First-principles data

the reaction CH3CO* → CH3* + CO* on Rh(111) | RPBE//rev-vdW-DF2 | E<sub>a</sub> from the adsorbed reactant: 1.25 eV
(benzene)(1,3-cyclohexadiene)ruthenium adsorbed on TiN(111), with a full layer of NH in the places of the next N, coverage 1.08 per nm², intact | r2SCAN+rVV10 (remark: an idealized termination) | net atoms-in-molecules (Bader) charge on the adsorbate: -0.01 e | Δφ upon adsorption: 0.05 eV
AsGa in F-43m, No. 216, B substituting for Ga at the (111) coherent twin boundary, a rotation twin, charge 0 | PBEsol on rescaled r2SCAN geometries (VASP) (remark: not checked against measurements) | ΔE<sub>seg</sub> (site adjacent to the fault plane, nearest position, negative = segregation favored): 0.041 eV | ΔE<sub>seg</sub> (most favorable site near the fault, negative = segregation favored): -0.014 eV
tetragonal (P42/nmc) HfO<sub>2</sub>:Al with Al at a cation-site fraction of 6.25% and compensating V_O at an O-site fraction of 1.56%, clamped to the polar phase's (001) plane at 0% biaxial strain, in its own lowest orientation, one quasi-random Hf30Al2O63 cell | HSE06 on r2SCAN+rVV10 geometries (remark: not checked against measurements; the tetragonal cell is distorted, and is tetragonal only on average) | calculated energy gap (counting any defect levels): 5.89 eV
loss of one H atom from adsorbed CH<sub>3</sub>NH<sub>2</sub> to the surface, forming CH<sub>3</sub>NH* and H*, on Si-terminated CoSi<sub>2</sub>(111) | RPBE//rev-vdW-DF2 | E<sub>a</sub> from the adsorbed reactant: 1.02 eV | apparent activation energy relative to the gas-phase reactant: 0.44 eV
Pca2₁ Hf<sub>0.5</sub>Zr<sub>0.5</sub>O<sub>2</sub> with 3.12% Ba on cation sites, compensated by vacancies on 1.56% of O sites, (001) film at -2% biaxial strain, one quasi-random Zr16Hf15BaO63 cell, single domain, axis 1 the long one and 3 along the polarization as counted from fluorite | DFT-LDA (remark: not checked against measurements; functionals disagree widely) | effective piezoelectric coefficient d<sub>33</sub>,f of a clamped film along the film normal: -3.14 pm/V
polar orthorhombic (Pca21) Hf0.5Zr0.5O2 with Fe on 6.25% of the cation sites and compensating vacancies on 1.56% of the O sites, stress-free, one quasi-random Hf15Zr15Fe2O63 cell, uniform polarization reversal through the tetragonal structure | GGA-PBEsol (remark: not checked against measurements; the tetragonal structure is distorted) | polarization switching barrier: 42.6 meV per formula unit | energy offset of the reversed-polarization state from the starting state, without dopant migration: 6.6 meV per formula unit | spontaneous polarization P<sub>s</sub> (half the switched charge along c): 50.0 μC/cm2
clean a-HfO<sub>2</sub>, ligand transfer O* + Hacac → O-H* + acac*, which hands acac to a top Hf atom (originally bonded to 5 O), 1.19 nm² cell | r2SCAN+rVV10 (remark: one patch of a glass that a learned potential made) | new oxygen–hafnium bond length in the product: 2.13 Å | new hydrogen–oxygen bond length in the product: 0.96 Å
amorphous In-Ga-Zn-O (In:Ga:Zn = 10:1:1), O atom (bonded to 3 In and 1 Ga; 2.84 Å from the defect) at interstitial H (charge +1; as a hydroxyl; nearest metals In at 2.6 Å, In at 2.6 Å, Ga at 2.7 Å, In at 3.1 Å and Zn at 3.2 Å) | LAK on r2SCAN geometries (remark: such values missed their lab check; a learned potential made the glass) | ¹⁷O quadrupolar coupling constant C_Q: -2.08 MHz
dried a-SiO<sub>2</sub> with strained, exposed Si atoms and 1.4 free OH groups per nm², N atom (bonded to 2 C and Si, and to Si of the surface) of intact adsorbed SiMe3(NEt2), coverage 0.69 per nm² | r2SCAN ΔSCF on r2SCAN+rVV10 geometries (remark: its lab check passed, but had no case like this; one small patch, and a learned potential made the glass; the surface is metastable, as it has a lower form) | N 1s XPS peak position on a binding-energy scale zeroed at the adsorbate-free surface's vacuum level and calibrated with one measured line: 405.84 eV
an isolated pair of neutral Mo and Re atoms, lowest electronic state found, relative to the separate atoms | scalar-relativistic r2SCAN (remark: not checked against measurements; lacks spin-orbit coupling, which matters here) | interatomic potential at 1.8 Å: -1.355 eV | interatomic potential at 2 Å: -2.657 eV
layered hexagonal (held flat) GaN with Gd on 16.7% of the cation sites, clamped to the wurtzite phase's (0001) plane at -2% biaxial strain, one quasi-random Ga40Gd8N48 cell | HSE06 on r2SCAN+rVV10 geometries (remark: not checked against measurements) | total energy relative to the wurtzite-structure film: 512.1 meV per formula unit
I in place of one Si atom in the top plane of the Ru/Si-terminated CsCl-type RuSi(110) surface, I relaxes off the site | rev-vdW-DF2 (remark: this method missed its lab check on pure metals) | I_Si defect formation energy with chemical potentials fixed by gas-phase HI minus ½ H<sub>2</sub> for I and the elemental solid for Si: -0.14 eV | segregation energy E<sub>seg</sub> with respect to the same type of site at a depth of 4.2 Å (negative if this site is favoured): -5.06 eV
hydroxylated β-Ga2O3(010), with 5.8 terminal OH and 5.8 bridging OH per nm², after adsorbing 1.5 HCl per nm², 1.37 nm² cell | r2SCAN+rVV10 | HOMO level of the slab's upper half relative to vacuum: -7.03 eV | LUMO energy of the top half of the slab with respect to the vacuum level: -3.53 eV
amorphous InGaZnO4 of low density (4.75 g/cm³), Zn atom (bonded to 4 O; 2.61 Å from the defect) at interstitial H (charge -1; as a hydroxyl; nearest metals Zn at 2.6 Å, Zn at 2.6 Å, In at 2.7 Å, Ga at 2.8 Å and Ga at 3.1 Å) | r²SCAN (remark: such values missed their lab check; a learned potential made the glass; metals trap two of the electrons, and in HSE06 such forms are almost never as stable as charge +1) | C_Q (e²qQ/h) of ⁶⁷Zn: 29.6 MHz | η (EFG): 0.48
wurtzite GaN, N vacancy defect complexed with Fe at the Ga position (Vac<sub>N</sub>–Fe<sub>Ga</sub>), charge 0, spin 2, about Cs symmetry, nucleus: Fe with 3 N at 1.99 to 2.03 Å, part of the defect and with the most spin | HSE (remark: transition-metal guests' couplings missed their lab check; the orbital term is left out, and may be large) | isotropic hyperfine constant a of iron-57: -11.0 MHz | axial component T of the ⁵⁷Fe hyperfine tensor (A∥ = a<sub>iso</sub> + 2T): 5.50 MHz
reaction Al(C<sub>2</sub>H<sub>5</sub>)<sub>3</sub>F* → Al(C<sub>2</sub>H<sub>5</sub>)<sub>2</sub>F* + C<sub>2</sub>H<sub>5</sub>* on Al-terminated γ-TiAl(110) | optB88-vdW//rev-vdW-DF2 (remark: this method puts whole depositions too far uphill) | reaction energy with each species adsorbed separately: -0.19 eV
reaction Ni(Me-amd)2* → Ni(CH3NC(CH3)NCH2)(Me-amd)* + H* on Al/Ni-terminated NiAl(110), Me-amd: N,N'-dimethylacetamidinate | harmonic transition-state theory on rev-vdW-DF2 (remark: this method missed its lab check on barriers) | log₁₀ of the forward rate constant k<sub>f</sub> (s⁻¹) at 200 °C: 1.9 | log₁₀ of the forward rate constant k<sub>f</sub> (s⁻¹) at 300 °C: 3.7 | log₁₀ of the forward rate constant k<sub>f</sub> (s⁻¹) at 400 °C: 5.0 | 300 °C reverse rate constant per site at unit coverages, log10(k/s⁻¹): 6.4 | log10 of the reactive sticking probability at 300 °C: 0.0
wurtzite OZn, H interstitial defect complexed with an O vacancy defect (H<sub>i</sub>–Vac<sub>O</sub>), net spin 0 μB at charge +3 and 1 μB at charge +2, in a metastable form at charge +2 | DD-r2SCAN + one-dimensional multiphonon theory with HSE06 coupling (remark: one charge is never the lowest (negative U); the pair isn't bound at some charges; from an extrapolated curve; near or past the s-wave limit, so it only shows fast capture; such values missed their lab check badly, and real capture can be far faster) | direct multiphonon electron capture cross-section at 300 K, charge state +3: 2.6e-11 cm²
amorphous In-Ga-Zn-O (In:Ga:Zn = 1:3:6), O atom (bonded to 2 In, 1 Ga and 1 Zn at 1.91 to 2.28 Å), defect-free, quenched sample 1 | HSE06 on r2SCAN geometries (remark: such values missed their lab check; a learned potential made the glass; the sign means little, as η is near 1) | ¹⁷O quadrupolar coupling constant C_Q: -2.68 MHz
zirconium at the coincidence-lattice interface of molybdenum (110) with the oxygen-terminated (0001) face of α-quartz SiO<sub>2</sub>, one solute atom per 1.19 nm², matched at 17:6 surface cells, rotated by 4.7°, SiO2 strained by -0.9% and -4.3% | RPBE (remark: the same calculation in r2SCAN missed its lab check; an idealized interface, with no sites tried inside the SiO2; the partner has distorted; the conductor would break within itself first; the fracture surfaces are metastable; the bare oxygen-rich face may have a lower form) | ΔW<sub>sep</sub> per solute atom (Rice-Wang), solute on the Mo fracture surface, negative for embrittlement: 0.71 eV
LaF<sub>3</sub>(0001), reaction La* + 3 F* + HCOOH(g) → La vacancy + LaF2(HCOO)(g) + HF(g) at a top La atom (originally bonded to 9 F), 1.33 nm² cell | r2SCAN+rVV10 (remark: this method missed its lab check on which materials etch) | overall reaction energy, normalised to the number of atoms removed: 6.12 eV
CuAu-I ordered As<sub>2</sub>GaIn, Sb at the Ga position (Sb<sub>Ga</sub>), In and Ga in alternate (001) planes (the real alloy is mostly random), charge +2, atom: Ga with 4 As at 2.46 to 2.53 Å, 4.2 Å from the defect | r2SCAN ΔSCF (remark: such values missed their lab check, which had only other elements; one k-point can split like atoms by about 0.3 eV) | Ga 2p core-level shift relative to the perfect crystal: 0.48 eV | initial-state component of the gallium 2p XPS chemical shift, referenced to the defect-free host: 0.49 eV | final-state contribution to the Ga 2p core-level shift relative to the perfect crystal: -0.01 eV
CH<sub>4</sub> adsorbed on the Si-terminated TiSi(210) surface (b < c < a) | rev-vdW-DF2 (remark: this method missed its lab check on binding energies) | Gibbs free energy change on adsorption (harmonic) at 200 °C and 10 Pa: 0.72 eV | Gibbs free energy change on adsorption (harmonic) at 300 °C and 10 Pa: 0.91 eV | Gibbs free energy change on adsorption (harmonic) at 400 °C and 10 Pa: 1.09 eV
palladium ad-atom on a free-standing single sheet of hexagonal BN | HSE (remark: such sites, shapes and spins missed their lab check) | total magnetic moment (spin only) in charge state +1: 1 Bohr magnetons | nearest-neighbor distance of the Pd atom (to B) in the +1 charge state: 2.28 Å | Bader net charge on palladium in charge state +1: 0.57 e | total magnetic moment (spin only) in charge state 0: 0.0 Bohr magnetons | nearest-neighbor distance of the Pd atom (to N) in the 0 charge state: 2.15 Å | Bader net charge on palladium in charge state 0: 0.04 e
otherwise H-covered Si(001)-2×1, reaction Ge2H6(g) → Ge2H5* + H* (dissociative adsorption) at neighbouring atoms of two dimers in one row (bare Si and bare Si), 2.36 nm² cell | r2SCAN+rVV10 (remark: this method missed its lab check on barriers; the saddle may be that of another motion) | E<sub>a</sub> (relative to the adsorbed state): 0.07 eV | transition-state energy relative to the separated reactants: -0.35 eV | energy barrier of the reverse step: 2.38 eV | overall energy barrier (largest rise from any state to a later one): 0.07 eV
surface-bound HI on silicon-terminated NbSi<sub>2</sub>(10-12) | rev-vdW-DF2 | adsorption-induced change in zero-point energy: 0.03 eV | net QTAIM charge on the adsorbate: 0.01 e | work-function difference between the surface with and without the adsorbate, one adsorbate per 1.53 nm²: -0.36 eV | highest harmonic vibrational frequency of the adsorbate: 1942 cm⁻¹
isolated Tc⁰–Ag⁰ atom pair, lowest electronic state found, spin-unrestricted | scalar-relativistic r2SCAN | N<sub>α</sub> − N<sub>β</sub> at R = 0.8 Å: 2 | N<sub>α</sub> − N<sub>β</sub> at R = 0.9 Å: 2 | N<sub>α</sub> − N<sub>β</sub> at R = 1 Å: 2 | N<sub>α</sub> − N<sub>β</sub> at R = 1.1 Å: 2 | N<sub>α</sub> − N<sub>β</sub> at R = 1.2 Å: 2 | N<sub>α</sub> − N<sub>β</sub> at R = 1.3 Å: 2
isolated K⁰–Y⁰ atom pair, lowest electronic state found, spin-unrestricted | scalar-relativistic r2SCAN | N<sub>α</sub> − N<sub>β</sub> at R = 1.4 Å: 2 | N<sub>α</sub> − N<sub>β</sub> at R = 1.5 Å: 2 | N<sub>α</sub> − N<sub>β</sub> at R = 1.6 Å: 2 | N<sub>α</sub> − N<sub>β</sub> at R = 1.8 Å: 2 | N<sub>α</sub> − N<sub>β</sub> at R = 2 Å: 2 | N<sub>α</sub> − N<sub>β</sub> at R = 2.2 Å: 2
Br adatom on free-standing monolayer 2H-MoS<sub>2</sub> | r2SCAN+rVV10 (remark: such values missed their lab check) | transition level ε(+1/0) measured from the VBM: 0.16 eV | donor ionization energy (+1/0): 1.61 eV | absolute (+1/0) transition level (vacuum level = 0): -6.00 eV | acceptor ionization energy (0/−1): 1.27 eV | transition level ε(0/−1) measured down from the CBM: 0.50 eV | absolute (0/-1) transition level (vacuum level = 0): -4.89 eV
an adatom of W on free-standing monolayer 2H-MoSe2 | dielectric-dependent range-separated hybrid r2SCAN | thermodynamically stable charge state with the Fermi level at mid-gap: 0.00 e | highest stable charge state: 1 e | minimum stable charge state: -1 e
amorphous In-Ga-Zn-O (In:Ga:Zn = 2:1:1), In atom (bonded to 6 O; 2.56 Å from the defect) at interstitial H (charge +1; as a hydroxyl; nearest metals Ga at 2.4 Å, In at 2.5 Å, Zn at 2.6 Å, In at 2.6 Å and Zn at 3.0 Å) | HSE06 on r2SCAN geometries (remark: such values missed their lab check, which had only other elements; a learned potential made the glass; the sign means little, as η is near 1) | ¹¹⁵In quadrupolar coupling constant C_Q: 188 MHz